Calculated properties

## CaGeSe2 in P4/mmm
r²SCAN+rVV10 results
formation energy: -1.22 eV/atom

## orthorhombic HgGa$_{4}$Sb$_{4}$Te in Imm2
r²SCAN+rVV10 results
density: 6.14 g/cm³
energy above competing phases: 15 meV/atom
cohesive energy: 2.83 eV/atom

## glaserite-type Rb$_{3}$NaRu$_{2}$O$_{8}$, neutral vacant oxygen site (Va$_\text{O}$), oxygen-rich environment
r²SCANh results
formation energy: 1.91 eV

## orthorhombic Cd$_{4}$Se$_{3}$S in Pmm2
r²SCAN+rVV10 results
formation energy: -0.74 eV/atom

## RhIr4 in I4/m
r²SCAN+rVV10 results
bulk modulus: 374 GPa

## hexagonal Ce$_{5}$Si$_{3}$ in P6$_{3}$/mcm
r²SCAN+rVV10 results
theoretical band gap: 0.00 eV
expt.: Ce5Si3 (Cr5B3 type, I4/mcm): band gap = 0 eV (a metal, no gap)

## tetragonal Zr$_{2}$TaRu$_{5}$B$_{2}$ in P4/mbm
r²SCAN results
shear modulus: 143 GPa
Young's modulus: 362 GPa

## tetragonal Sc$_{2}$OsZn in P4/mmm
r²SCAN+rVV10 results
shear modulus: 61 GPa
Young's modulus: 157 GPa

## orthorhombic Cu$_{2}$ZnSiTe$_{2}$S$_{2}$ in Fmm2
derived from HSE06, and from the study of doping limits (r²SCAN+rVV10, against HSE06's band edges) results
span between the two doping limits: 0.50 eV

## monoclinic aluminum tantalate in P2/c
HSE06 results
theoretical least direct gap: 5.56 eV

## hexagonal Zr$_{5}$Ir$_{3}$ in P6$_{1}$22, (0001) facet
r²SCAN results
surface energy: 1.82 J/m2

## CrCu3Si8P12 in P1
HSEsol results
volume: 17.9 Å³/atom

## rhombohedral Cu$_{8}$Al$_{7}$ZrO$_{16}$ in R$\bar{3}$m
B3LYP results
theoretical band gap: 0.00 eV

## Cs4BaCl6 in R-3c
r²SCAN+rVV10 results
density: 3.45 g/cm³
energy above competing phases: 48 meV/atom
cohesive energy: 3.68 eV/atom

## rhombohedral La$_{3}$Rh$_{7}$Pd$_{2}$ in R$\bar{3}$m
r²SCAN results
formation energy: -0.60 eV/atom

## orthorhombic Pr$_{4}$Mg$_{5}$Ge$_{6}$ in Cmc2$_{1}$
r²SCAN results
formation energy: -0.72 eV/atom